Simulation summary

Compound	Space group	System	Functional	Remark	Result	measured
rhombohedral CsLaTe$_2$ (cesium lanthanum telluride)	R$\bar{3}$m, rhombohedral	-	DFT (PBEsol)	-	ΔE$_f$ -1.47 eV atom⁻¹	-
tetragonal Pt-Ni-Al compound PtNi$_3$Al$_4$	I4/mmm, tetragonal	substitutional In on the Al site (InAl), 1 out of 16	DFT (r2SCAN)	-	density of states within about 0.4 eV of the Fermi energy 0.427 states/eV per atom	-
Y4ScAs5	I4/m	Hf substituting for Sc, 1 in 4	r2SCAN+SOC	doubtful: it includes the strain energy of another functional's geometry	ΔE$_{sub}$ 0.70 eV	-
trigonal Li$_3$AgLu$_4$Te$_8$ (lithium silver lutetium telluride)	P$\bar{3}$m1, trigonal	-	hybrid DFT (HSE06)	-	mixing enthalpy with respect to P$\bar{3}$m1 LiLuTe$_2$ and P$\bar{3}$m1 AgLuTe$_2$ 0.841 meV atom⁻¹	-
tetragonal Co-Pd-Ni compound Co$_3$PdNi$_2$ (101)	P4/mmm, tetragonal	4.9 Å thin film	DFT (r2SCAN)	-	workfunction 4.63 eV	-
tetragonal Zr-V-Ru compound ZrV$_4$Ru$_5$ (110)	P4/mmm, tetragonal	4.2 Å thin film	GAM	doubtful	density of states within about 0.2 eV of the Fermi energy 1.197 states/eV per atom	-
Hf$_2$TiS$_5$Se	-	nanosheet	DFT (r2SCAN)	-	lattice parameter along the a axis 3.605 angstrom; b lattice parameter 18.70 angstrom; vertical distance between the top and bottom atoms 3.046 angstrom	-
TiNiSi$_2$ (titanium nickel silicide)	-	(100)-oriented slab, around 11 Å in thickness, indices relative to the ordered structure's axes, outermost Ti exchanged for Zr	hybrid DFT (HSE06)	-	density of states within about 0.2 eV of the Fermi energy 0.460 states/eV per atom	-
orthorhombic TiRuSi (titanium ruthenium silicide)	Pnma, orthorhombic	substitutional Hf on the Ti site (HfTi), 1 out of 8	PET-OMAD-S (machine-learned potential)	-	ΔE$_{sub}$ -0.19 eV	-
orthorhombic Zr$_2$SSe$_3$	Pmn2$_1$, orthorhombic	-	r2SCAN+D3(BJ)	-	electron band mass 0.64 mₑ	-
monoclinic PtAgO$_2$ (platinum silver oxide)	P2/m, monoclinic	-	DFT (PBEsol)	-	calculated bandgap 0.28 eV	-
ZrTeHI	-	Se substituting for Te in a sheet, 1 in 9	hybrid DFT (HSE06)	doubtful	electron affinity (EA) 2.40 eV	-
monoclinic Fe-Al compound Fe$_5$Al$_6$	C2/m, monoclinic	substitutional Cr on the Fe site (CrFe) (8-fold site), 1 out of 15	AM05	doubtful: it includes the strain energy of another functional's geometry	ΔE$_{sub}$ 1.15 eV	-
orthorhombic Nb-V-W-Mo compound NbV$_2$W$_3$Mo$_6$	Cmmm, orthorhombic	-	DFT (PBEsol)	-	incompressibility 267 GPa	-
tetragonal CuTi$_4$InSe$_8$ (copper titanium indium selenide)	I$\bar{4}$m2, tetragonal	neutral missing Se atom (VSe) (next to 1 Cu and 3 Ti), 28-atom supercell, referenced to the pure elements	r2SCAN+rVV10	-	formation enthalpy 3.49 eV	-
trigonal Sn$_5$C$_3$Ge$_2$	P3m1, trigonal	neutral missing Sn atom (VSn) (site 1 of 5), 30-atom supercell, referenced to the pure elements	DFT (PBEsol)	-	formation enthalpy 3.68 eV	-
Ba2Ag	I4/mmm	-	MACE-MPA-0 (machine-learned potential)	-	single-crystal elastic constant C44 8.54 GPa; ν (Hill average) 0.246; longitudinal sound speed in the polycrystalline material 2.420 km s⁻¹; transverse wave speed c$_T$ in a polycrystalline solid 1.404 km s⁻¹; θ$_D$^el 130.3 K	-
tetragonal CdSe (cadmium selenide)	P4$_2$/mnm, tetragonal	-	DFT (PBEsol)	-	ΔE$_f$ -0.53 eV atom⁻¹	CdSe (α, P63mc): formation enthalpy -143.8 kJ/mol, or -0.7452 eV/atom (298.15 K, second law evaluation, transpiration vapour pressure)
orthorhombic Au-Ag-Zn compound Au$_5$Ag$_6$Zn (001)	Immm, orthorhombic	12.0 Å thin film	DFT (PBEsol)	-	surface energy per unit area 1.12 J/m2	-
tetragonal Ni-Au compound NiAu$_2$	I4/mmm, tetragonal	-	hybrid DFT (HSE06)	-	density of states within about 0.2 eV of the Fermi energy 0.346 states/eV per atom; Fermi velocity averaged over the Fermi surface 8.363 10⁵ m/s	-
monoclinic Ti-Mo-Co compound TiMo$_6$Co	C2/m, monoclinic	neutral Ti-on-Mo antisite defect (TiMo) (next to 3 Co, 10 Mo and 1 Ti), 24-atom supercell, referenced to the pure elements	r2SCAN+rVV10	doubtful: it includes the strain energy of another functional's geometry	formation enthalpy -0.77 eV	-
orthorhombic Mo-Ni-Cu-Al compound Mo$_4$NiCuAl$_{10}$	Pmmm, orthorhombic	neutral missing Al atom (VAl) (next to 8 Al and 4 Mo), 32-atom supercell, referenced to the pure elements	r2SCAN+rVV10	-	formation enthalpy 2.42 eV	-
cubic Ir-Sn compound IrSn$_2$	Fm$\bar{3}$m, cubic	substitutional Ge on the Sn site (GeSn), Ge doping level: 12.5%	DFT (r2SCAN)	-	density of states within about 0.4 eV of the Fermi energy 0.425 states/eV per atom	-
orthorhombic Cs$_2$Rh$_2$NiS$_4$ (cesium rhodium nickel sulfide)	Fmmm, orthorhombic	(110) slab, 10.1 Å thin film	DFT-LDA	doubtful: it includes the strain energy of another functional's geometry	surface energy per unit area 0.98 J/m2	-